compound; symmetry; system; observed; theory; remark; formation energy from the elements [eV per atom]
Hg2Zn2Se2TeS; R3m; -; -; SevenNet-l3i5 (machine-learned potential); -; -0.38
wurtzite zinc monoxide; -; -; formation enthalpy = -83.7 kcal/mol (zincite, 298 K); RPBE+D3; doubtful: it includes the strain energy of another functional's geometry; -1.37
ScAlBr6; R-3; -; -; GGA-PBE; -; -1.39
Ca2PtZn; Amm2; -; -; PET-OMat-S (machine-learned potential); -; -0.66
TaNbWS6; Cm; -; -; SevenNet-l3i5 (machine-learned potential); doubtful: it includes the strain energy of another functional's geometry; -0.94
YAl3Ga2N6; Pmm2; -; -; RPBE; doubtful: it includes the strain energy of another functional's geometry; -0.73
Mg5Cd2Se7; Immm; -; -; GGA-PBEsol; -; -1.02
Ta2Sn2Se3S5; -; 2D sheet; -; GGA-PBE; doubtful: it includes the strain energy of another functional's geometry; -0.63
InGaSeTe; P3m1; -; -; r2SCAN+D3(BJ); doubtful: it includes the strain energy of another functional's geometry; -0.53
Al2CS; R-3m; -; -; PET-MAD-S 1.6 (machine-learned potential); -; -0.52
CoNi2Si6; P-3m1; -; -; revPBE; doubtful: it includes the strain energy of another functional's geometry; -0.35
In4AlAs2Sb3; R3m; -; -; r²SCAN; -; -0.28
GeSiO4; Cmmm; -; -; vdW-DF-cx; -; -2.21
Ti3VSi4; Pmmm; -; -; r²SCAN; doubtful: it includes the strain energy of another functional's geometry; -0.46
EuIn2Bi2; P-3m1; -; -; r²SCAN; doubtful: it includes the strain energy of another functional's geometry; -0.37
KLaTi2O6; Fm-3m; -; -; GGA-PBE; -; -3.01